Calculated properties

Calculations on a Ca-on-La substitution in La4Si3 in I-43d (doped with 6.25% calcium) with HSE06 hybrid DFT (remark: doubtful) yield a density of states within about 0.4 eV of the Fermi energy of 0.401 states/eV per atom.

Calculations on a Sb-on-Lu substitution in fergusonite TaLuO4 in C2/c (1 out of 4) with HSE06 hybrid DFT yield an a-axis length of 6.912 Å, a lattice constant b of 10.92 Å, a length of lattice vector c of 5.006 Å, a mean distance between the dopant and its 8 nearest neighbours of 2.429 Å and a relative change in mean atomic volume of 1.919 %.